Simulation summary

| compound | space group | case | theory | remark | result |
|---|---|---|---|---|---|
| YZrZn | Cmcm | - | HSE06 | - | DOS near E_F (about ±0.4 eV) 0.629 states/eV per atom |
| Mg3Ir2ZnSi2 | P3m1 | Cd substituting for Mg (next to 4 Ir, 4 Mg and 3 Si), 1 in 12 | PBEsol | - | DOS near E_F (about ±0.4 eV) 0.239 states/eV per atom |
| Al2Mn2V3 | R-3m | neutral vacant aluminum site (Va_Al), 28 atoms/cell | MGGAC | doubtful | DOS near E_F (about ±0.4 eV) 0.586 states/eV per atom; highest spin magnetic moment among all atomic sites 3.314 Bohr magnetons |
| PPu2Sb | P4/mmm | - | optB88-vdW | - | DOS near E_F (about ±0.4 eV) 2.778 states/eV per atom; spin polarization around the Fermi energy 96.29 %; highest spin magnetic moment among all atomic sites 4.957 Bohr magnetons |
| Pd2Ti | I4/mmm | tin incorporated on the palladium sublattice (Sn_Pd), 1/18 substitution | vdW-DF | - | DOS near E_F (about ±0.4 eV) 0.578 states/eV per atom |
| Ag3GeMg4 | R-3m | neutral vacant germanium site (Va_Ge), 32 atoms/cell | HSE06 | - | DOS near E_F (about ±0.4 eV) 0.267 states/eV per atom |
| FeV2W | Fm-3m | titanium incorporated on the vanadium sublattice (Ti_V), 1/16 substitution | r2SCAN-L | - | DOS near E_F (about ±0.4 eV) 0.646 states/eV per atom |
| HfPdSi | P21/m | Ga substituting for Si (next to 4 Hf and 5 Pd), 1 in 12 | HSE06 | - | DOS near E_F (about ±0.4 eV) 0.205 states/eV per atom |